DFT results

Calculations on W2C (P-31m) with r²SCAN yield a volume of 12 Å³ per atom. Calculations on Hf₂ZrTaSe₂Te₆ (P1) with optB88-vdW yield a volume of 30 Å³ per atom.